Calculated properties

With r²SCAN, we obtain for tetragonal Mg5ScY4 (P4/mmm) a V/N of 26.9 Å³ per atom. Calculations on CsMnRuCl6 (P312) with r2SCAN+U+rVV10 yield a V/N of 30.1 Å³ per atom. Calculations on monoclinic OsHo4Br4 (C2/c) with r2SCAN+rVV10 yield a V/N of 27.6 Å³ per atom. With r²SCAN, we obtain for TlNiNpS3 (P21/m) a V/N of 25.2 Å³ per atom. Calculations on cubic NpTlK2O6 (Fm-3m) with r²SCAN yield a V/N of 15.3 Å³ per atom. Calculations on YSc2Rh (Pnma) with r²SCAN yield a V/N of 23.3 Å³ per atom. With r²SCAN, we obtain for orthorhombic Ga3NiBa (Cmcm) a V/N of 20.9 Å³ per atom. With r²SCAN, we obtain for tetragonal Ce2CaS2F4 (I4/mmm) a V/N of 16.8 Å³ per atom. With r²SCAN, we obtain for tetragonal NiCoZr6 (I4/mmm) a V/N of 19.7 Å³ per atom. With r²SCAN, we obtain for Mn2Fe3 (P4/mmm) a V/N of 12.8 Å³ per atom. With r2SCAN+rVV10, we obtain for orthorhombic In4BrCl3 (Pmn21) a V/N of 30.3 Å³ per atom. With r2SCAN+rVV10, we obtain for C13H12N4O2 (P-1) a V/N of 9.3 Å³ per atom.